Simulation summary

1. RbAgPdSe2 [P21/m]: r2SCAN+rVV10 formation energy -0.6 eV/atom